TiSn3Si4S16 (I-4m2)
functional: PBE+D3(BJ)
hole conductivity effective mass (directional harmonic mean): 1.071 m_e
frequency of the highest optical mode at Γ in the computed cell: 586.7 1/cm

orthorhombic CdHg₃I₃Br₅ (Pmm2)
functional: DFT-LDA
remark: doubtful
hole conductivity effective mass (directional harmonic mean): 0.553 m_e

monoclinic Al₅InAs₅P (Cm)
functional: PBEsol+D3
hole conductivity effective mass (directional harmonic mean): 0.227 m_e

NbV3O10 (Pm)
functional: r2SCAN meta-GGA
remark: doubtful
hole conductivity effective mass (directional harmonic mean): 4.744 m_e

monoclinic Al₃Ga₂AsSb₄ (Cm)
functional: DFT (PBE)
hole conductivity effective mass (directional harmonic mean): 0.114 m_e

YScNb2O8 (P2)
functional: DFT (PBEsol)
remark: doubtful
hole conductivity effective mass (directional harmonic mean): 2.357 m_e

Sn3S5Se (Cm), sheet, 2 layers
functional: PBE+D3(BJ)
hole conductivity effective mass (directional harmonic mean): 0.440 m_e

monoclinic Hf₃S₄Se₂ (Cm)
functional: r2SCAN meta-GGA
hole conductivity effective mass (directional harmonic mean): 0.403 m_e

MgTaNbO6 (P-421m)
functional: DFT (PBEsol)
hole conductivity effective mass (directional harmonic mean): 1.973 m_e

r-BN (R3m), sheet, 4 layers
functional: rVV10
hole conductivity effective mass (directional harmonic mean): 1.042 m_e

orthorhombic ZrHfGeSiO₈ (Pmmm)
functional: PW91
hole conductivity effective mass (directional harmonic mean): 2.502 m_e

monoclinic In₅GaSe₅S (Cm), 2D sheet, 1-layer
functional: DFT-LDA
hole conductivity effective mass (directional harmonic mean): 3.218 m_e